First-principles data

Compound  System  Method  Remark  Energy relative to the mean of the two neighbouring charge states (positive if this form is never stable) [eV]
Ga-Zn-O in the amorphous phase (Ga:Zn at. ratio 5:1)  O vacancy (charge +1; the missing O was bonded to 3 Ga and 1 Zn; nearest metals Ga at 1.6 Å, Zn at 2.2 Å, Ga at 2.5 Å, Ga at 2.5 Å and Ga at 3.2 Å)  hybrid DFT (HSE06)  not checked against measurements; a learned potential made the glass  0.53
amorphous In-Ga-Zn-O (In:Ga:Zn = 5:1:6)  O vacancy holding one H (charge 0; as H on metal; the missing O was bonded to 2 In and 2 Zn; nearest metals Zn at 1.9 Å, In at 2.0 Å, In at 2.0 Å, Zn at 2.3 Å and Zn at 3.1 Å)  hybrid DFT (HSE06)  not checked against measurements; a learned potential made the glass; it may ionize in a larger cell  0.79